| Crystal | Space group | System | Method | Remark | Result | experiment |
|---|---|---|---|---|---|---|
| Sn3CuBa | I4mm | - | r²SCAN | - | min. optical phonon freq. at Γ (imag. as negative) 67.83 cm^-1 | - |
| LuNaSb2O6 | R3 | - | GGA-PBEsol | doubtful: two programs disagree under PBEsol | V/N 13.8 Å³/atom | - |
| PbOs2Ti | Fm-3m | - | PET-MAD-S 1.6 (machine-learned potential) | - | arithmetic mean of the Voigt and Reuss shear moduli 113.7 GPa; E_VRH 286.8 GPa; elastic stiffness c11 352.9 GPa; elastic stiffness c12 124.4 GPa; elastic stiffness c44 113.3 GPa; ν_VRH 0.262 | - |
| ZrSiO4 | I-4m2 | - | r²SCAN | - | min. optical phonon freq. at Γ (imag. as negative) 118.3 cm^-1 | - |
| InAg | P-1 | - | GGA-PBEsol | - | formation energy per atom -0.03 eV/atom | - |
| SnSi3 | P-4m2 | -1.5% strain applied along the [100] axis | r²SCAN | - | length of lattice vector c 5.783 Å; calculated density 3.635 g/cm^3; average nearest-neighbor distance 2.428 Å; smallest first-neighbour distance of silicon 2.381 Å; longest Si bond length in the first coordination shell 2.560 Å; mean transverse normal strain 0.308 % | - |
| Sn2KCsO3 | C2 | - | MACE-MPA-0+D3(BJ) (machine-learned potential) | without LO-TO splitting | ω_max(Γ) 579 cm^-1 | - |
| Hf3GeC | Cmcm | on the lattice of Hf3SiC | HSE | - | theoretical VBM–CBM gap 0.00 eV | - |
| In2CuCl4 | C2/m | - | r2SCAN+rVV10 | - | N(E) within ~0.2 eV of EF 0.393 states/eV per atom | - |
| β-MoB | Cmcm | +0.5% biaxial strain in the (010) plane | WC | - | theoretical VBM–CBM gap 0.00 eV | unstrained MoB (β, Cmcm): band gap 0 eV (metallic, no gap) |
| Co2RbP2 | I4/mmm | lattice fixed to that of CsCo2P2 | HSE | - | N(E) within ~0.2 eV of EF 0.219 states/eV per atom | - |
| AlIn2BAs4 | Amm2 | +2.25% (001) biaxial strain, out-of-plane dimension fixed | MACE-MPA-0+D3(BJ) (machine-learned potential) | without LO-TO splitting | ω_max(Γ) 387 cm^-1 | - |